* A15 Mo3Si (Pm-3n), Hf substituting for Mo, 8.33% Hf: OFR2 density of states within about 0.4 eV of the Fermi energy 0.471 states/eV per atom
* TiZrN (Pmmn, no. 59), Hf_Zr defect, 12.5% Hf: v2-sregTM density of states within about 0.4 eV of the Fermi energy 0.689 states/eV per atom